Calculated properties

| compound | space group | theory | result |
|---|---|---|---|
| CuZn2Ga | Pmmn | DFT-r2SCAN | field gradient Vzz (Cu) 1.73 ×10²¹ V/m²; field gradient's asymmetry (Cu) 0.17; quadrupole coupling size (Cu) 9.21 MHz; highest NQR line (Cu) 4.63 MHz; field gradient Vzz (Zn) 3.26 ×10²¹ V/m²; field gradient's asymmetry (Zn) 0.06 |
| V6IrGe | Pm-3 | DFT-r2SCAN | elastic constant (C11) 399 GPa; elastic constant (C12) 136 GPa; elastic constant (C44) 95.3 GPa |